Computed values

rigid-ion Morse (force field) run on cubic BaTiO3 (Pm-3m, #221) finished: ω_max(Γ) of the simulation cell = 771.9 1/cm
SevenNet-0 (machine-learned potential) run on MgSn3PbSe3Te2 (Cm, #8) finished: ω_max(Γ) of the simulation cell = 203.4 1/cm